When PbCl2 (P2_1/m) (+1.5% biaxial strain in the (100) plane) is calculated with LAK, the strain energy per atom is 1.270 meV/atom and the mean biaxial stress (tension positive) is 0.468 GPa. We ran r²SCAN on Na2KPOS3 (Cm) (+4.5% biaxial strain in the (001) plane) and found that its lowest optical-branch frequency at the BZ center (negative for an imaginary mode) is 67.40 cm-1, its one-third of the trace of the high-frequency dielectric tensor is 3.217 and its long-wavelength refractive index n_∞ averaged over polarisation directions is 1.794. When Zn2AuYGe (I4mm) is calculated with GGA-PBEsol, the N(E) within ~0.2 eV of E_F is 0.303 states/eV per atom, the polycrystalline shear modulus in the Voigt-Reuss-Hill approximation is 45.17 GPa, the Hill-averaged Young's modulus is 117.9 GPa, the second-order elastic constant C11 is 153.1 GPa, the second-order elastic constant C12 is 67.10 GPa and the second-order elastic constant C13 is 74.78 GPa. We ran HSE06 on Y2LaSi6 (P6/mmm) (on the lattice of Ca2LaSi6) and found that its calculated band gap is 0.00 eV. We ran MACE-MPA-0 (machine-learned potential) on GaVTa (Imma) (remark: without LO-TO splitting) and found that its highest phonon wavenumber at q = 0 (without LO–TO splitting) is 300 cm-1. We ran r²SCAN0 on ThLi2Rb2O4 (C2/m) and found that its calculated band gap is 5.27 eV. We ran rVV10 on Ti3S2Te4 (P3m1) and found that its second-order elastic constant C33 is 40.74 GPa, its second-order elastic constant C44 is 10.87 GPa and its Poisson's ratio ν_H in the Hill approximation is 0.266. When IrMo7 (I4/mmm) is calculated with r²SCAN, the lowest optical-branch frequency at the BZ center (negative for an imaginary mode) is 71.33 cm-1.